ZrTa3Si8 in Amm2 by r2SCAN => density of states within about 0.4 eV of the Fermi level 0.379 states/eV per atom
ZrTiSi4 in C2/m by LDA => density of states within about 0.4 eV of the Fermi level 0.266 states/eV per atom
Ti2PtNiSi2 in P21/m, strained +2.25% in shear between [100] and [010] by PBEsol (remark: doubtful: the average over energy may be far from the value at the Fermi level itself, and can even change the other way) => density of states within about 0.4 eV of the Fermi level 0.516 states/eV per atom
Pb11Bi in Pmm2, +1.6% strain applied along the [001] axis by PBEsol (remark: doubtful) => density of states within about 0.4 eV of the Fermi level 0.469 states/eV per atom
PdNi9Al2 in P4/mmm, -1% biaxial strain in the (001) plane by LDA => density of states within about 0.4 eV of the Fermi level 1.180 states/eV per atom, spin polarisation near the Fermi level -26.82 %, largest spin moment on one atom 0.424 μB
VMoSe4 in P21/m, on the lattice of WMoSe4 by rev-vdW-DF2 => density of states within about 0.4 eV of the Fermi level 0.475 states/eV per atom, spin polarisation near the Fermi level 8.28 %, largest spin moment on one atom 0.730 μB
MoReTe4 in C2/m by PBEsol => density of states within about 0.4 eV of the Fermi level 0.392 states/eV per atom
pyrite-type palladium diselenide by r2SCAN => density of states within about 0.4 eV of the Fermi level 0.540 states/eV per atom, shear modulus (Hill average) 15.34 GPa, Young's modulus (Hill average) 43.59 GPa, elastic constant C11 100.0 GPa, elastic constant C12 87.60 GPa, elastic constant C44 27.66 GPa
Li4Mn4PAs3 in Amm2 by PBE => density of states within about 0.4 eV of the Fermi level 0.453 states/eV per atom, spin polarisation near the Fermi level -2.44 %, largest spin moment on one atom 1.978 μB
Mg14CdSb in P-6m2 by PBEsol => density of states within about 0.4 eV of the Fermi level 0.403 states/eV per atom
PdSbI in Pca21, under biaxial strain of -3% in the (001) plane by PBE+D3(BJ) => density of states within about 0.4 eV of the Fermi level 0.506 states/eV per atom, energy relative to the unstrained cell 11.73 meV/atom, mean in-plane stress, positive in tension -2.635 GPa
ZrMo3S8 in Pmm2 by rev-vdW-DF2 (remark: doubtful: the average over energy may be far from the value at the Fermi level itself, and can even change the other way) => density of states within about 0.4 eV of the Fermi level 0.305 states/eV per atom
ThReB4 in Cmmm, under biaxial strain of +2% in the (001) plane by PBEsol => density of states within about 0.4 eV of the Fermi level 0.318 states/eV per atom, energy relative to the unstrained cell 13.80 meV/atom, mean in-plane stress, positive in tension 9.670 GPa
Au4In7Sn in P-43m by PBE => density of states within about 0.4 eV of the Fermi level 0.356 states/eV per atom
NbW3Si8 in Immm by PBEsol (remark: doubtful: the average over energy may be far from the value at the Fermi level itself, and can even change the other way) => density of states within about 0.4 eV of the Fermi level 0.233 states/eV per atom
AlB5P6 in Amm2, 1.5 GPa by PBE => density of states within about 0.4 eV of the Fermi level 0.078 states/eV per atom